Simulation summary

Task: estimate the DFT (PBEsol) result for the (001) ZrP2O7 surface in Pnnm, no. 58 (d_slab = 8.2 Å).
Answer: electron affinity 5.36 eV

Task: estimate the r2SCAN+rVV10 result for a sheet of In4Se3S in P2/m (2 layers).
Answer: electron affinity 4.43 eV

Task: estimate the r2SCAN meta-GGA result for a (100) slab of Ba2CdB2O6 (~8 Å thick, outermost Ba replaced by Sr).
Answer: electron affinity 1.69 eV

Task: estimate the DFT (PBEsol) result for the (100) Fr2VOF5 surface in I4mm, no. 107 (d_slab = 12.7 Å) (remark: doubtful: the cell isn't fully relaxed).
Answer: electron affinity 4.71 eV

Q: What does HSE06 hybrid DFT give for a V_Se^{0} center (next to 2 Sb and 1 Sc) in a sheet of ScSbSe2Te (supercell size: 30 atoms) (remark: doubtful)?
A: The electron affinity is 4.10 eV.

Q: What does DFT (PBEsol) give for the (100) CsGaBr4 surface in Pnma, no. 62 (d_slab = 12.2 Å)?
A: The electron affinity is 3.36 eV.

Q: What does HSE12s give for the (11-20) In3Al2PSb4 surface in R3m, no. 160 (d_slab = 4.4 Å)?
A: The electron affinity is 3.55 eV.

Q: What does LAK give for the (010) PbHfO3 surface in P2_1/m, no. 11 (d_slab = 8.6 Å)?
A: The electron affinity is 2.15 eV.

Task: estimate the HISS result for the (001) CrAsTe surface in P2_13, no. 198 (d_slab = 9.4 Å).
Answer: electron affinity 4.70 eV

Q: What does HSE06 hybrid DFT give for the (110) surface of BaAgSbSe3 in P21/m (11.3 Å film)?
A: The electron affinity is 2.93 eV.

Task: estimate the HSEsol result for the (100) ordered Mg0.5Zn0.5Se surface in Pmn2_1, no. 31 (d_slab = 10.2 Å).
Answer: electron affinity 3.41 eV

Q: What does r2SCAN+rVV10 give for a freestanding sheet of BiAsSe3 in R3m, no. 160 (number of layers: 1)?
A: The electron affinity is 4.94 eV.

Task: estimate the DFT (PBEsol) result for the (010) CsCNSe surface in Pnma, no. 62 (d_slab = 6.3 Å).
Answer: electron affinity 1.49 eV

Q: What does DFT-LDA give for the (110) ordered LiBr0.5I0.5 surface in I-42d, no. 122 (d_slab = 6.4 Å)?
A: The electron affinity is 2.36 eV.

Task: estimate the HSE06 hybrid DFT result for the (010) surface of Sc2S3 in C2/c (21.7 Å film).
Answer: electron affinity 4.12 eV

Q: What does DFT (PBEsol) give for the (100) ordered SnS0.2Se0.8 surface in I4/mmm, no. 139 (d_slab = 8.4 Å)?
A: The electron affinity is 3.90 eV.

Task: estimate the HSE06+D3(BJ) result for a freestanding sheet of GeP in R3m, no. 160 (number of layers: 1).
Answer: electron affinity 4.09 eV

Task: estimate the r2SCAN meta-GGA result for a Sb_In^{0} center in a sheet of InSbSe3 (supercell size: 35 atoms) (remark: doubtful).
Answer: electron affinity 4.39 eV

Task: estimate the r2SCAN+D3(BJ)-ATM result for the (11-20) surface of LiAuH2 in R-3m (4.7 Å film).
Answer: electron affinity 3.24 eV

Q: What does HISS give for the (100) surface of HgP2 in Pna21 (19.6 Å film)?
A: The electron affinity is 3.20 eV.

Task: estimate the HSE06 hybrid DFT result for the (010) Rb2HOCl surface in P2_1/m, no. 11 (d_slab = 6.6 Å).
Answer: electron affinity 1.05 eV

Task: estimate the HSE12s result for a freestanding sheet of HfSTe in P3m1, no. 156 (number of layers: 1) (remark: doubtful).
Answer: electron affinity 4.52 eV

Task: estimate the DFT (PBEsol) result for the (11-20) LiVSe2 surface in R3m, no. 160 (d_slab = 6.7 Å).
Answer: electron affinity 4.81 eV

Task: estimate the BEEF-vdW result for the (010) In4GaPSb4 surface in Cm, no. 8 (d_slab = 8.9 Å).
Answer: electron affinity 4.04 eV

Q: What does HSE06 hybrid DFT give for the (010) Cd4HgS4Se surface in Cm, no. 8 (d_slab = 8.3 Å)?
A: The electron affinity is 4.13 eV.

Q: What does HSE06 hybrid DFT give for the (100) surface of TiMoVO6 in P42nm (7.0 Å film) (remark: doubtful: this k-mesh is coarse for a metal)?
A: The electron affinity is 5.20 eV.

Q: What does r2SCAN+rVV10 give for the (110) LaNiBi surface in F-43m, no. 216 (d_slab = 9.4 Å)?
A: The electron affinity is 2.96 eV.

Task: estimate the LAK result for the (010) PbSnSTe surface in P2_1/m, no. 11 (d_slab = 4.3 Å).
Answer: electron affinity 3.33 eV

Task: estimate the DFT (PBEsol) result for the (100) PtGaS surface in P2_1, no. 4 (d_slab = 11.0 Å).
Answer: electron affinity 5.00 eV

Q: What does HISS give for the (100) NaLi2CrO4 surface in I-42m, no. 121 (d_slab = 10.0 Å) (remark: doubtful: this k-mesh is coarse for a metal)?
A: The electron affinity is 4.15 eV.

Task: estimate the TASK result for the (110) surface of CsSnS3 in P-1 (14.4 Å film).
Answer: electron affinity 2.71 eV

Task: estimate the r2SCAN meta-GGA result for the (010) surface of RaCoN3 in C2/m (4.5 Å film).
Answer: electron affinity 2.12 eV